Compound  Case  Method  Remark  Mean energy of the minority-spin Pb s level in the conduction band (above the valence band edge) [eV]  Bottom of the minority-spin Pb s level in the conduction band (above the valence band edge) [eV]  Top of the minority-spin Pb s level in the conduction band (above the valence band edge) [eV]  Filling of the minority-spin Pb s level in the conduction band [%]  Share on Pb of the minority-spin Pb s level in the conduction band [%]
InGaZnO4 (R3m) with Pb on 6.25% of the In sites (7.7×10²⁰ cm⁻³)  crystal with Ga and Zn in separate layers, periodic array of neutral dopants, at the undoped r2SCAN lattice, no spin-orbit coupling  LAK on r2SCAN geometries  not checked against measurements; its carriers are neither clearly free nor bound  2.09  1.98  2.17  0.0  32